Calculated properties

formula & space group & functional & remark & mixing energy relative to PbO$_{2}$ and MoO$_{2}$ in the P42/mnm structure [meV per atom] \\
\hline
MoPb$_{3}$O$_{8}$ & Immm, #71 & SevenNet-l3i5 (machine-learned potential) & doubtful: the cell and its end members may not have kept one structure & 2.929 \\
Mo$_{3}$PbO$_{8}$ & Immm, #71 & r2SCAN & doubtful: the cell and its end members may not have kept one structure & -43.99 \\